First-principles data

HSE06 ΔSCF on r2SCAN geometries predicts that the Se-Te pair (SeSi–TeSi) in silicon-I (charge 0, atom: Se with 3 Si at 2.43 Å, part of the defect) (remark: such values missed their lab check, which had only other elements; one k-point can split like atoms by about 0.3 eV; less sure, as charge may have moved towards the hole) has a Se 3d core-level binding energy shift relative to substitutional Se on the Si site in charge state 0 of -0.90 eV. PBEsol ΔSCF on r2SCAN geometries predicts that Ge on Zn's site in zinc-blende ZnSe in F-43m (charge 0, atom: Se with 3 Zn at 2.44 Å and 1 Ge at 2.67 Å, 2.7 Å from the defect) (remark: such values missed their lab check, which had only other elements) has a Se 3d core-level binding energy shift from the defect-free crystal of -0.29 eV. PBEsol ΔSCF on r2SCAN geometries gives the vacancy-H pair (v_W–H_i) in 2H-tungsten diselenide (2H polytype, at the measured lattice, charge +1, atom: Se with 2 W at 2.46 to 2.55 Å, 2.6 Å from the defect) (remark: such values missed their lab check, which had only other elements; the ground state's spin is unsure; less sure, as charge may have moved towards the hole) a Se 3d core-level binding energy shift from the defect-free crystal of -0.72 eV.